Simulation summary

PBEsol ΔSCF on r²SCAN+rVV10 geometries predicts that a surface Ru atom (bonded to 9 Ru, and to O of the adsorbate; level with the adsorbate-free surface's top heavy atom; one of 2 alike) beside intact adsorbed Si(nPr)(OMe)3 on uncovered (0001) face of ruthenium (θ = 0.63 nm⁻²) (remark: its lab check passed, but had no case like this) has a Ru 3d5/2 core-level binding energy (CLBE, Fermi-level reference, aligned to one measured peak) of 279.82 eV and a Ru 3d5/2 chemical shift referenced to the substrate's own Ru 3d5/2 line of -0.18 eV.